Computed values

compound & symmetry & system & method & remark & result & expt. \\
\hline
1T-HfSe2 & P-3m1 & sheet, 4 layers & PET-OMat-S+D3(BJ) (machine-learned potential) & - & cleavage energy Ecl 0.45 J/m^2 & - \\
silica (SiO2) & No. 5 & H substituting for O (site 4 of 5), 1 in every 16 substituted & HSE03 & - & computed largest spacing between adjacent energy levels near the Fermi level 4.117 eV; computed ε(lowest unoccupied) − ε(highest occupied) 1.678 eV; net spin magnetization integrated over the cell 1 μB; highest spin magnetic moment among all atomic sites 0.208 μB & undoped SiO2 (phase not stated): band gap = 8.95 eV \\
antimony sulfide (Sb2S3) & No. 166 & neutral S antisite on the Sb site, 35-atom supercell at +1.5% (0001) epitaxial strain & DFT-LDA & doubtful: the moment doesn't fit the electron count, so bands are partly filled on this k-mesh & net spin magnetization integrated over the cell 0.896 μB; highest spin magnetic moment among all atomic sites 0.191 μB & - \\
Ga2Al3AsSb4 & No. 160 & - & MACE-MPA-0 (machine-learned potential) & - & E_f -0.20 eV per atom & - \\
zinc-blende BP & F-43m & Ge substituting for P, 1 in 27 & DFT (PBE) & doubtful: the moment doesn't fit the electron count, so bands are partly filled on this k-mesh & net spin magnetization integrated over the cell 0.690 μB; highest spin magnetic moment among all atomic sites 0.059 μB & - \\
epsilon-Ag3Sn(100) & - & 4.8 Å slab & DFT-LDA & - & computed band gap Eg 0.00 eV & bulk Ag3Sn (Pmmn): band gap = 0 eV (a metal, no gap) \\
Ga3PAsSb(11-20) & No. 156 & 8.2 Å slab & DFT (PBE) & - & mean distance to the closest neighbouring atom 2.456 Å; height difference between the highest and lowest nuclei in the film 7.302 Å; shortest interatomic contact 2.345 Å & - \\
Cs4SnGeI7Cl5 & P1 & - & r2SCAN meta-GGA & - & average I nearest-neighbor distance 2.818 Å & - \\
Cu2ScAlO4 & No. 10 & neutral O self-interstitial, 32 atoms/cell & DFT (PBEsol) & - & computed largest spacing between adjacent energy levels near the Fermi level 1.236 eV; computed ε(lowest unoccupied) − ε(highest occupied) 0.280 eV & - \\
Cd2SSe & No. 166 & Br substituting for Se, Br doping level: 25% & DFT (PBE) & doubtful & density of states within about 0.4 eV of the Fermi energy 0.096 states/eV per atom & - \\
YLuN2(110) & No. 123 & 4.7 Å slab & DFT-LDA & - & E_vac − E_CBM 2.69 eV & - \\
ScGe2SbSe5 & P3m1 & - & PET-OMat-S (machine-learned potential) & doubtful: it includes the strain energy of another functional's geometry & E_f -0.61 eV per atom & - \\
Cd3SSeTe & P3m1 & (11-20) surface, 8.7 Å film & revPBE & - & computed minimum vertical band gap 1.706 eV & - \\
aluminum antimonide (AlSb) & No. 63 & (110) slab, 8.4 Å slab & DFT-LDA & doubtful: it includes the strain energy of another functional's geometry & surface formation energy 0.55 J/m^2 & - \\
TiSn2S2Se4 & No. 156 & Nb substituting for Sn (next to 6 S), Nb doping level: 25% & rSCAN & doubtful: the moment doesn't fit the electron count, so bands are partly filled on this k-mesh & computed ε(lowest unoccupied) − ε(highest occupied) 0.000 eV & - \\
HfZr4O10 & No. 87 & Nb substituting for Hf, 1 in every 4 substituted & r2SCAN meta-GGA & doubtful: it includes the strain energy of another functional's geometry & substitution energy E_sub 3.46 eV & - \\
gallium phosphide (GaP) & No. 156 & Pb substituting for Ga, 1 in every 18 substituted & DFT (PBEsol) & doubtful & net spin magnetization integrated over the cell 0.497 μB; highest spin magnetic moment among all atomic sites 0.041 μB & - \\
Au2Ag3Cu3 & No. 99 & Pt substituting for Au (next to 4 Ag and 8 Cu), 1 in every 8 substituted & WC & - & density of states within about 0.4 eV of the Fermi energy 0.258 states/eV per atom & - \\
Sr2HfTiO6(100) & No. 87 & 8.4 Å slab & DFT (PBE) & - & E_vac − E_VBM 5.89 eV & - \\
Ga2BiSe4 & No. 126 & neutral Bi vacancy, supercell size: 28 atoms, reference: pure elements & r2SCAN meta-GGA & - & E_form 2.58 eV & - \\
Li2TiF6 & P42/mnm & (001) surface, 17.8 Å film & DFT-LDA & - & E_vac − E_CBM 3.98 eV & - \\
GeSb2Se4 & R3m & S substituting for Se (next to 3 Sb), 1 in 16 & HSE06@PBE & - & computed largest spacing between adjacent energy levels near the Fermi level 0.338 eV; computed ε(lowest unoccupied) − ε(highest occupied) 0.338 eV & - \\
WMoSi4 & - & slab model of the (010) surface, approximately 8 Å in thickness, {001}-oriented in the parent tetragonal frame, aluminum in place of the outermost silicon & revPBE+SOC & doubtful & density of states within about 0.2 eV of the Fermi energy 0.753 states/eV per atom & - \\
LiBiBr4 & C2/m & sheet, 2 layers & HSE06@PBE & - & E_vac − E_VBM 7.49 eV & - \\
GeSiO4 & No. 4 & - & SevenNet-l3i5+D3(BJ) (machine-learned potential) & - & E_f -2.19 eV per atom & - \\
GeSi2 & No. 119 & neutral Si vacancy (next to 4 Ge), Si-rich limit, 30-atom supercell & DFT (PBE) & - & E_form 2.76 eV & - \\
CaCo2As2(101) & No. 139 & 3.7 Å slab & r2SCAN meta-GGA & - & net magnetic moment μ 0.58 Bohr magnetons per atom & - \\
rock-salt zirconium carbide & - & neutral Zr vacancy, 32 atoms/cell & DFT (PBE) & - & average outward displacement of the defect's nearest neighbors 0.106 Å; largest displacement of a host atom 0.106 Å & - \\
Ga4PAs2Sb & No. 8 & - & DFT (PBE) & doubtful & Debye temperature from elastic wave velocities 315.9 K & - \\
InGaSeTe & - & two-dimensional structure & DFT (PBEsol) & - & computed largest spacing between adjacent energy levels near the Fermi level 0.383 eV; computed ε(lowest unoccupied) − ε(highest occupied) 0.383 eV & - \\
Sn2TeSe & - & two-dimensional structure & HSE06@PBE & - & E_vac − E_VBM 3.86 eV & - \\
Ta3NbSe8 & P-6m2 & neutral Ta vacancy (site 2 of 2), 36-atom cell & DFT-LDA & - & density of states within about 0.4 eV of the Fermi energy 0.558 states/eV per atom & - \\